According to transition-state theory on optB88-vdW//r2SCAN+rVV10, the reaction CHO2* + H2 → HCOOH + H* at a full inhibitor layer of HCOOH (bound by HCOOH → CHO2* + ½ H2; 7.6 per nm²) on bare Ru(0001) slab (1.57 nm² cell, gas at 10 Pa) (remark: r2SCAN+rVV10 missed its lab check on layers' densities and losses) has an Arrhenius activation energy of the reaction from the adsorbed state at 250 °C of 0.84 eV, a lg(k/s⁻¹) for the reaction starting from the adsorbed state, 250 °C of 4.4, a log10 of the reverse rate constant in s⁻¹ at 250 °C of 11.7 and a base-10 logarithm of the reactive sticking coefficient, 250 °C of -10.1. According to transition-state theory on ωB97M-V//r2SCAN+rVV10, the reaction CH3O3S* + H2O → MeSO3H + OH* at a full inhibitor layer of methanesulfonic acid (bound by MeSO3H + OH* → CH3SO3* + H2O; 3.4 per nm²) on amorphous SiO2 with 4.1 OH per 100 Å² of surface (1.45 nm² cell, gas at 10 Pa) (remark: r2SCAN+rVV10 missed its lab check on layers' densities and losses; one patch of a glass that a learned potential made; the slab has a lower form) has an Arrhenius activation energy of the reaction from the adsorbed state at 250 °C of 0.86 eV, a lg(k/s⁻¹) for the reaction starting from the adsorbed state, 250 °C of 2.3, a log10 of the reverse rate constant in s⁻¹ at 250 °C of 5.8, an Ea for desorption of the gaseous product (Arrhenius, 250 °C) of 0.76 eV, a log10 of the rate coefficient for desorption of the gaseous product in s⁻¹ at 250 °C of 10.4 and a base-10 logarithm of the reactive sticking coefficient, 250 °C of -8.5. At the transition-state theory on r2SCAN+rVV10 level, the reaction O-H* + Hf(MeCp)2Me(OMe) → O-Hf(MeCp)2Me* + MeOH (Hf(MeCp)2Me(OMe) = methoxo(methyl)bis(methylcyclopentadienyl)hafnium) at a full inhibitor layer of butanethiol (bound by BuSH + OH* → C4H9S* + H2O; 3.3 per nm²), less one molecule per cell, on amorphous HfO2 with 6.7 OH per nm² (1.19 nm² cell, gas at 10 Pa) (remark: not checked against measurements; one patch of a glass that a learned potential made; with estimated vibrations) shows an Arrhenius activation energy of the reaction from the adsorbed state at 250 °C of 0.35 eV, a log10(ν / s⁻¹) of the reaction out of the adsorbed state at 250 °C of 10.4, a lg(k/s⁻¹) for the reaction starting from the adsorbed state, 250 °C of 7.0, a log10 of the reverse rate constant in s⁻¹ at 250 °C of 10.4, an Ea for desorption of the gaseous product (Arrhenius, 250 °C) of 0.60 eV and a log10 of the prefactor of desorption of the gaseous product in s⁻¹ at 250 °C of 15.7. According to transition-state theory on rev-vdW-DF2//r2SCAN+rVV10, the reaction [C4H9S]* + Ru(tmm)(CO)3 → [C4H9S]Ru(tmm)(CO)2* + CO (Ru(tmm)(CO)3 = tricarbonyl(trimethylenemethane)ruthenium) at a full inhibitor layer of butanethiol (bound by BuSH + OH* → C4H9S* + H2O; 3.0 per nm²), less one molecule per cell, on hydroxylated m-ZrO2(-111) surface (4.5 bridging OH/nm²) (1.33 nm² cell, gas at 10 Pa) (remark: not checked against measurements; an unconfirmed saddle; with estimated vibrations) has an Arrhenius activation energy of the reaction from the adsorbed state at 250 °C of 1.68 eV, a lg(k/s⁻¹) for the reaction starting from the adsorbed state, 250 °C of -3.1, a log10 of the reverse rate constant in s⁻¹ at 250 °C of 5.6 and a base-10 logarithm of the reactive sticking coefficient, 250 °C of -13.7. At the transition-state theory on optB88-vdW//r2SCAN+rVV10 level, the reaction N-H* + HfCl4 → N-HfCl3* + HCl at a full inhibitor layer of butylamine (bound by BuNH2 → C4H11N*; 1.7 per nm²), less one molecule per cell, on amorphous Si3N4 with 4.3 NH2 and 4.3 NH per nm² (1.16 nm² cell, gas at 10 Pa) (remark: not checked against measurements; from a constrained structure, not a true saddle; its edge-sharing tetrahedra may be unusually reactive; one patch of a glass that a learned potential made; the products lie above the transition state; the slab has a lower form; with estimated vibrations) shows an Arrhenius activation energy of the reaction from the adsorbed state at 250 °C of 1.04 eV, a lg(k/s⁻¹) for the reaction starting from the adsorbed state, 250 °C of 3.1 and a base-10 logarithm of the reactive sticking coefficient, 250 °C of 0.0. According to transition-state theory on optB88-vdW//r2SCAN+rVV10, the reaction O-H* + SiMe2(NMe2)2 → O-SiMe2(NMe2)* + HNMe2 (SiMe2(NMe2)2 = bis(dimethylamino)dimethylsilane) on TiN(111), with a full layer of O in the places of the next N, and H on one O in three (0.93 nm² cell, gas at 10 Pa) (remark: r2SCAN+rVV10 missed its lab check on sticking probabilities; from a constrained structure, not a true saddle; with estimated vibrations) has an Arrhenius activation energy of the reaction from the adsorbed state at 250 °C of 1.57 eV, a lg(k/s⁻¹) for the reaction starting from the adsorbed state, 250 °C of -2.0 and a base-10 logarithm of the reactive sticking coefficient, 250 °C of -8.7. According to transition-state theory on optB88-vdW//r2SCAN+rVV10, the reaction AcOH → OAc* + H* (by O-H scission; AcOH = acetic acid) on bare Cu(111) slab (0.88 nm² cell, gas at 10 Pa) (remark: r2SCAN+rVV10 missed its lab check on sticking probabilities) has an Arrhenius activation energy of the reaction from the adsorbed state at 250 °C of 0.55 eV, a lg(k/s⁻¹) for the reaction starting from the adsorbed state, 250 °C of 7.8, a log10 of the reverse rate constant in s⁻¹ at 250 °C of 4.9 and a base-10 logarithm of the reactive sticking coefficient, 250 °C of -4.1. According to transition-state theory on HSE06-D3(BJ)//r2SCAN+rVV10, the reaction O-H* + HfCl4 → O-HfCl3* + HCl at a full inhibitor layer of (dimethylamino)trimethylsilane (bound by SiMe3(NMe2) + H* → SiC3H9* + C2H7N; 2.7 per nm²) on amorphous Al2O3 with 7.2 OH per 100 Å² of surface (1.11 nm² cell, gas at 10 Pa) (remark: not checked against measurements; one patch of a glass that a learned potential made; the slab has a lower form; with estimated vibrations) has an Arrhenius activation energy of the reaction from the adsorbed state at 250 °C of 0.77 eV, a lg(k/s⁻¹) for the reaction starting from the adsorbed state, 250 °C of 5.7, a log10 of the reverse rate constant in s⁻¹ at 250 °C of 10.1 and a base-10 logarithm of the reactive sticking coefficient, 250 °C of -3.9. According to transition-state theory on r2SCAN+rVV10, the reaction Hf(OtBu)4 → C16H35HfO4* + H* (by C-H scission; Hf(OtBu)4 = tetrakis(tert-butoxo)hafnium) at a full inhibitor layer of (dimethylamino)trimethylsilane (bound by SiMe3(NMe2) → SiC5H14N* + ½ H2; 2.0 per nm²), less one molecule per cell, on bare W(110) slab (1.48 nm² cell, gas at 10 Pa) (remark: not checked against measurements; with estimated vibrations) has an Arrhenius activation energy of the reaction from the adsorbed state at 250 °C of 0.40 eV, a log10(ν / s⁻¹) of the reaction out of the adsorbed state at 250 °C of 9.7, a lg(k/s⁻¹) for the reaction starting from the adsorbed state, 250 °C of 5.9, a log10 of the reverse rate constant in s⁻¹ at 250 °C of 2.6 and a base-10 logarithm of the reactive sticking coefficient, 250 °C of -3.2. According to transition-state theory on optB88-vdW//r2SCAN+rVV10, the reaction [C4H9S]* + Ru(tmm)(CO)3 → [C4H9S]Ru(tmm)(CO)2* + CO (Ru(tmm)(CO)3 = tricarbonyl(trimethylenemethane)ruthenium) at a full inhibitor layer of butanethiol (bound by BuSH + OH* → C4H9S* + H2O; 5.2 per nm²), less one molecule per cell, on amorphous InGaZnO4 with 6.9 OH per 100 Å² of surface (1.16 nm² cell, gas at 10 Pa) (remark: not checked against measurements; an unconfirmed saddle; one patch of a glass that a learned potential made; the slab has a lower form; with estimated vibrations) has an Arrhenius activation energy of the reaction from the adsorbed state at 250 °C of 2.10 eV, a lg(k/s⁻¹) for the reaction starting from the adsorbed state, 250 °C of -7.3, a log10 of the reverse rate constant in s⁻¹ at 250 °C of 9.9 and a base-10 logarithm of the reactive sticking coefficient, 250 °C of -19.8.